Task: estimate the DFT-r2SCAN result for monoclinic Y3LuAs2SbBi (Pm).
Answer: mean distance from Lu to its 6 nearest neighbours 2.984 Å and mean distance from Y to its 6 nearest neighbours 3.015 Å